Computed values

| Formula | Symmetry | Method | r2SCAN high-frequency relative permittivity |
|---|---|---|---|
| CdGeO3 ilmenite | R-3 | r²SCAN | 4.20 |
| monoclinic Cu2MgS2Se2Si | C2 | r²SCAN | 6.59 |